Computed values

monoclinic (P21/c) HfO2 with Y on 12.5% of the cation sites and Mo on 6.25% of the cation sites, stress-free, one quasi-random Hf26Y4Mo2O64 cell by GGA-PBEsol (remark: not checked against measurements) → shortest axis of the pseudocubic unit cell 5.126 Å, intermediate pseudocubic lattice parameter 5.202 Å, longest cell edge in the pseudocubic setting 5.284 Å
Sc-doped tetragonal (P42/nmc) ZrO2 with Sc on 12.5% of cation sites and compensating vacancies on 3.12% of O sites, coherent with the (001) plane of the polar phase at 0% biaxial strain, in its own most stable orientation, one SQS supercell (Zr28Sc4O62) by DFT-LDA (remark: not checked against measurements) → shortest axis of the pseudocubic unit cell 5.011 Å, intermediate pseudocubic lattice parameter 5.025 Å, longest cell edge in the pseudocubic setting 5.148 Å
polar orthorhombic (Pca21) Hf0.5Zr0.5O2 with Er on 6.25% of the cation sites and compensating vacancies on 1.56% of the O sites, clamped to the polar phase's (001) plane at 0% biaxial strain, in its own lowest orientation, one quasi-random Hf15Zr15Er2O63 cell by GGA-PBEsol (remark: not checked against measurements) → shortest axis of the pseudocubic unit cell 5.049 Å, intermediate pseudocubic lattice parameter 5.083 Å, longest cell edge in the pseudocubic setting 5.252 Å
N-doped monoclinic Hf0.5Zr0.5O2 (P21/c) with N on 3.12% of anion sites and charge-compensating vacancies on 1.56% of O sites, coherent with the (111) plane of the polar phase at 0% biaxial strain, in its own most stable orientation, one SQS supercell (Hf16Zr16O61N2) by GGA-PBEsol (remark: not checked against measurements; the monoclinic phase is strongly distorted) → shortest axis of the pseudocubic unit cell 5.077 Å, intermediate pseudocubic lattice parameter 5.174 Å, longest cell edge in the pseudocubic setting 5.385 Å
Pbcn-HfO2 containing 3.12 at.% Y (cation basis) and 1.56 at.% H (anion basis), zero external stress, random alloy modelled by one Hf31YO63H SQS by r2SCAN+rVV10 (remark: not checked against measurements) → shortest axis of the pseudocubic unit cell 4.922 Å, intermediate pseudocubic lattice parameter 5.204 Å, longest cell edge in the pseudocubic setting 5.698 Å
HfO2:Gd (Pca2₁, 12.5% cation-site substitution, 3.12% of O sites vacant for charge balance), coherent with the (111) plane of the polar phase at +2% biaxial strain, in its own most stable orientation, one SQS supercell (Hf28Gd4O62) by r2SCAN+rVV10 (remark: not checked against measurements) → shortest axis of the pseudocubic unit cell 5.114 Å, intermediate pseudocubic lattice parameter 5.144 Å, longest cell edge in the pseudocubic setting 5.286 Å
Zn:ZrO2 in the antipolar Pbca phase, 3.12 cation% Zn, with compensating V_O on 1.56% of O sites, coherent with the (001) plane of the polar phase at 0% biaxial strain, in its own most stable orientation, one SQS supercell (Zr31ZnO63) by r2SCAN+rVV10 (remark: not checked against measurements) → shortest axis of the pseudocubic unit cell 5.037 Å, intermediate pseudocubic lattice parameter 5.058 Å, longest cell edge in the pseudocubic setting 5.264 Å
antipolar orthorhombic (Pbca) HfO2 with Al on 6.25% of the cation sites and Ta on 6.25% of the cation sites, clamped to the polar phase's (001) plane at -2% biaxial strain, in its own lowest orientation, one quasi-random Hf28Al2Ta2O64 cell by DFT-LDA (remark: not checked against measurements) → shortest axis of the pseudocubic unit cell 4.842 Å, intermediate pseudocubic lattice parameter 5.075 Å, longest cell edge in the pseudocubic setting 5.148 Å
P21/c ZrO2 with 6.25% of the cations replaced by Y and 6.25% by V, zero external stress, random alloy modelled by one Zr28Y2V2O64 SQS by r²SCAN (remark: not checked against measurements) → shortest axis of the pseudocubic unit cell 5.149 Å, intermediate pseudocubic lattice parameter 5.195 Å, longest cell edge in the pseudocubic setting 5.383 Å
P21/c Hf0.5Zr0.5O2 with 3.12% of the cations replaced by Si and 3.12% by Ce, zero external stress, random alloy modelled by one Hf15Zr15SiCeO64 SQS by r2SCAN+rVV10 (remark: not checked against measurements) → shortest axis of the pseudocubic unit cell 5.147 Å, intermediate pseudocubic lattice parameter 5.168 Å, longest cell edge in the pseudocubic setting 5.341 Å
Y:HfO2 in the antipolar Pbca phase, 6.25 cation% Y, with compensating V_O on 1.56% of O sites, coherent with the (111) plane of the polar phase at -3% biaxial strain, in its own most stable orientation, one SQS supercell (Hf30Y2O63) by GGA-PBEsol (remark: not checked against measurements) → shortest axis of the pseudocubic unit cell 4.975 Å, intermediate pseudocubic lattice parameter 5.019 Å, longest cell edge in the pseudocubic setting 5.162 Å
La:HfO2 in the antipolar Pbca phase, 6.25 cation% La, with compensating V_O on 1.56% of O sites, coherent with the (111) plane of the polar phase at -3% biaxial strain, in its own most stable orientation, one SQS supercell (Hf30La2O63) by r²SCAN (remark: not checked against measurements) → shortest axis of the pseudocubic unit cell 4.979 Å, intermediate pseudocubic lattice parameter 5.049 Å, longest cell edge in the pseudocubic setting 5.210 Å
Al:ZrO2 in the antipolar Pbca phase, 12.5 cation% Al, with compensating V_O on 3.12% of O sites, coherent with the (111) plane of the polar phase at -2% biaxial strain, in its own most stable orientation, one SQS supercell (Zr28Al4O62) by GGA-PBEsol (remark: not checked against measurements) → shortest axis of the pseudocubic unit cell 4.970 Å, intermediate pseudocubic lattice parameter 5.031 Å, longest cell edge in the pseudocubic setting 5.153 Å